1. tetragonal Al2 Ga1 V5 (No. 139), (100) face, film thickness 7.3 Å: HSE06 DOS within ~0.2 eV of EF 0.493 states/eV per atom